Simulation summary

formula; space group; functional; volume [Å³/atom]
B4P3As; P3m1, no. 156; PET-OMat-S (machine-learned potential); 12